We ran harmonic transition-state theory on rev-vdW-DF2 on the reaction MoCl₅* + B* → MoCl₄* + BCl* on Mo(110) precovered with 23.2 B per nm² (slab cell with a surface area of 1.12 nm²) (remark: this method missed its lab check on clean surfaces' barriers; an adsorbed state may be short-lived; the barrier may be too low, as DFT didn't follow the whole path; DFT didn't follow the whole path) and found that its common logarithm of the rate constant of the back reaction in s⁻¹ per site, at 300 °C and unit coverages is -16.6. When the reaction Rh(cod)Cp(g) + 13 O2(g) → Rh(s) + 13 CO2(g) + 17/2 H2(g) (cod: 1,5-cyclooctadiene) is calculated with optB88-vdW//rev-vdW-DF2 (remark: this method missed its lab check, putting depositions too far uphill), the electronic reaction energy ΔEr is -51.60 eV, the ΔG at 200 °C with each gas at 1 bar is -56.98 eV, the ΔG at 300 °C with each gas at 1 bar is -57.86 eV and the ΔG at 400 °C with each gas at 1 bar is -58.76 eV. We ran rev-vdW-DF2 on Ni(CH2CHCH2)Cp adsorbed on Ni-terminated δ-Ni2Si(100) (axes b < a < c) and found that its adsorption-induced change in zero-point energy is -0.06 eV, its net QTAIM charge on the adsorbate is -0.56 e, its work function shift on adsorption at 1 adsorbate per 1.05 nm² is -0.88 eV and its highest adsorbate normal-mode frequency (harmonic approximation) is 3091 cm⁻¹. We ran PBE0-D3(BJ)//ωB97X-D3(BJ) on the gas-phase dissociative electron attachment e⁻ + WO2(NMe2) → WO2⁻ + NMe2 (remark: not checked against measurements) and found that its thermodynamic threshold energy at 0 K is 2.21 eV.